First-principles data

At the HSE06 hybrid DFT level, tetragonal MgCaP (I4/mmm) shows a calculated band-gap energy of 0.06 eV.

At the HSE06 hybrid DFT level, Rb2CeSnTe4 (P2/m) shows a calculated band-gap energy of 0.00 eV.